Simulation summary

r²SCAN gives YCr$_2$ZrO$_6$ in P2$_1$ a max. atomic moment of 2.40 μB, a μ$_{0M}$ of 0.00 T and an energy advantage of parallel spin alignment over the best alternative arrangement of -33 meV per magnetic atom.
r2SCAN+U predicts that LiCu$_3$Mn$_5$O$_{12}$ in P2/m has a max. atomic moment of 3.36 μB, a μ$_{0M}$ of 0.78 T and an energy advantage of parallel spin alignment over the best alternative arrangement of -26 meV per magnetic atom.